{"formula": "Ag in place of one Ti atom 1.1 Å below the Si/Ti-terminated Ti5Si3(0001) surface", "xc": "rev-vdW-DF2", "height of Ag above the clean surface's top atoms [Å]": -0.97, "displacement of Ag from the lattice site [Å]": 0.16, "distance from Ag to the nearest Si [Å]": 2.58, "distance from Ag to the nearest Ti [Å]": 2.83, "Bader charge of Ag [e]": -0.48, "largest displacement of a host atom [Å]": 0.08}